DFT results

When the gas-phase reaction Mo(MeCp)(CO)2(NO) + Si(OH)4 → Mo(OSi(OH)3)(CO)2(NO) + MeCpH (second reactant: a molecular model of a silanol, in a model with no Si-H; surface modeled: silica; MeCpH: 1-methylcyclopentadiene) is calculated with r2SCAN-D4//ωB97X-D3(BJ) (remark: not checked against measurements; the saddle lies below the separated products; another of the model's groups binds in the highest saddle, which may lie too low; part of the path wasn't followed, so the barrier may be higher), the activation enthalpy at 298 K relative to the separated reactants on the singlet surface is 81.4 kJ/mol.

We ran LAK on r2SCAN geometries on an O atom (bonded to 2 In and 1 Ga; 2.64 Å from the defect) at an O vacancy holding one H (charge +1; as H on metal; the missing O was bonded to 1 In and 2 Ga; nearest metals Ga at 1.8 Å, Ga at 1.8 Å, In at 2.2 Å, Zn at 3.4 Å and In at 3.4 Å) in amorphous InGaZnO4 of low density (5.53 g/cm³) (remark: such values missed their lab check; a learned potential made the glass) and found that its nuclear quadrupole coupling constant C_Q of ¹⁷O is 4.77 MHz.

We ran DD-PBE0 on HSE06 geometries on C on Al's site next to N on O's site in alpha-Al2O3 [R-3c] (charge -1, spin 1/2, about C1 symmetry, nucleus: Al with 6 O at 1.75 to 2.13 Å, 3.12 Å from the atom with the most spin) (remark: this charge is never the stable one; the sign means little, as η is near 1) and found that its ²⁷Al nuclear quadrupole coupling constant (NQCC) is -8.15 MHz.

We ran DFT (PBEsol) on the (-2 -8 10 5)/(-11 5 6 3) asymmetric grain boundary (24°) in hcp Ru (remark: not checked against measurements) and found that its grain boundary energy per unit area is 2.16 J/m².

We ran ωB97M-V//ωB97X-D3(BJ) on gaseous V(OiPr)2⁺ (triplet, cation of: diisopropoxovanadium) (remark: the singlet is spin-contaminated, so the true gap is probably about twice this) and found that its singlet–triplet electronic energy gap (ES − ET) is 0.43 eV.

When the H–vacancy complex (H_i–V_O) in sinoite (disilicon dinitride oxide) (charge -2, C1 symmetry, local vibrational mode: the only one, mainly a stretch of Si-H) is calculated with r2SCAN meta-GGA, the H→D isotope shift of the defect's harmonic vibrational frequency is -515.9 1/cm, the ν(H)/ν(D) (harmonic, H → D at the defect) is 1.395 and the isotopic shift Δν in the harmonic approximation (³⁰Si relative to ²⁸Si at a site 1.56 Å from the H of the defect) is -1.3 1/cm.

We ran r2SCAN+rVV10 on a slab model of the monoclinic Hf0.5Zr0.5O2 (-111) surface (P21/c, free-standing, 5 cation layers) (alternating Hf and Zr planes, 5 H2O adsorbed per 44 Å² cell on each surface) (remark: not checked against measurements; some molecules are loosely bound and turn easily; sensitive to the arrangement of H; the k-mesh can miss a band edge) and found that its surface ionization potential on the side where the vacuum level lies higher is 5.94 eV, its ionization energy of the surface with the lower vacuum level is 5.85 eV, its χ (face with higher E_vac) is 1.60 eV, its electron affinity χ at the face with the lower vacuum level is 1.51 eV and its calculated band gap (counting any surface states) is 4.3 eV.

We ran DFT (PBEsol) on vacancies created by randomly removing Si atoms in scandium monosilicide [Cmcm, No. 63] (12% of Si sites, equivalent to 6.2 per 100 total lattice sites) (remark: run without spin, though such a defect may be magnetic) and found that its density of states at the Fermi level is 0.65 states/(eV atom).

When interstitial Re in diamond cubic Si [Fd-3m] (in its lowest form at each charge) is calculated with DD-r2SCAN, the relaxation volume at charge -1, Fermi level at the top of the valence band is -1.7 Å^3, the charge-state -1 relaxation volume, Fermi level pinned to the conduction band edge is 1.0 Å^3, the change in formation energy per unit tensile biaxial strain in the (001) plane for charge state -1 with the Fermi level at the valence band maximum is 13 meV/% and the formation energy change per unit tensile strain under [110] uniaxial stress, q = -1, EF at the valence band maximum is 6 meV/%.

We ran DFT (PBEsol) on TaRuP [Pnma, No. 62] (structure optimized with r2SCAN, axes chosen so that c > a > b) and found that its ballistic conductance per unit area across the (001) plane is 0.141 ×10¹⁵ S/m², its ballistic conductance per unit area across the (100) plane is 0.203 ×10¹⁵ S/m², its ballistic conductance per unit area across the (010) plane is 0.220 ×10¹⁵ S/m², its ballistic conductance per unit area across the (110) plane is 0.221 ×10¹⁵ S/m², its ballistic conductance per unit area across the (101) plane is 0.184 ×10¹⁵ S/m² and its ballistic conductance per unit area across the (011) plane is 0.210 ×10¹⁵ S/m².

We ran HSE06 on r2SCAN geometries on Sb-substituted 3C-SiC (F-43m, 1.56% of the Si sublattice, dopant concentration 7.6×10²⁰ cm⁻³) (periodic dopants in charge state q = 0, undoped lattice parameters from r2SCAN, w/o SOC) (remark: this method missed its lab check) and found that its calculated Δ(EC − EV) on doping for the host-like band edges is -0.042 eV.

When the reaction Mo(N(CH3)2)3* → Mo(N(CH3)2)2* + N(CH3)2* on Mo(110) is calculated with optB88-vdW//rev-vdW-DF2 (remark: the same calculation in rev-vdW-DF2 missed its lab check), the reaction barrier measured from the adsorbed reactant is 0.54 eV.

When Al diffusing interstitially in CuAu-I ordered InGaAs2 [P-4m2, No. 115] (an ordered alloy, path: the lowest for long-range travel within one plane, charge +3) is calculated with DFT (PBEsol) (remark: not checked against measurements), the migration energy is 0.92 eV, the volume of migration, defined as +∂Em/∂p is -7.2 Å^3, the rate of change of the diffusion barrier with equibiaxial tensile strain in the (001) plane is 26 meV/%, the minimum strain derivative of the migration barrier over orientations, for tensile strain under uniaxial stress along [100] of the tetragonal cell is 6 meV/% and the maximum strain derivative of the migration barrier over orientations, for tensile strain under uniaxial stress along [100] of the tetragonal cell is 18 meV/%.

When Ge-alloyed polar Pca2₁ Hf0.5Zr0.5O2 with Ge on 6.25% of cation sites (unstressed, disorder represented by a single Hf15Zr15Ge2O64 quasirandom cell) is calculated with HSE06 hybrid DFT (remark: not checked against measurements), the one third of the trace of the optical dielectric tensor is 4.50.

When gaseous AlCl2(NEt2)⁻ (doublet, anion of: dichloro(diethylamido)aluminium) is calculated with ωB97X-D3(BJ), the zero-point vibrational energy (ZPVE) is 3.856 eV.

When single Li atom on freestanding 1H-WSe2 monolayer with two adjacent Se column vacancies (four Se atoms missing) (at the highest point of the minimum-energy path through the sheet) is calculated with r2SCAN+rVV10, the out-of-plane distance from the center plane of the sheet is 0.00 Å, the Bader charge of Li is 0.84 e, the Hirshfeld-partitioned spin magnetization on Li is 0.14 μB, the total magnetization is 3 μB, the shortest Li-W distance is 2.41 Å and the deformation energy of the sheet is 0.67 eV.